Calculated properties

Crystal & Symmetry & Functional & Result \\
\hline
InAg$_2$ & Cmcm, orthorhombic & r²SCAN & CIELAB lightness 84; a* (CIELAB colour) 0.00; b* value -4; C* (CIELAB color) 4 \\
Al$_2$Ga$_4$La & Immm, orthorhombic & r²SCAN & product of resistivity and electron mean free path along the least favourable axis 107 ×10⁻¹⁶ Ω m² \\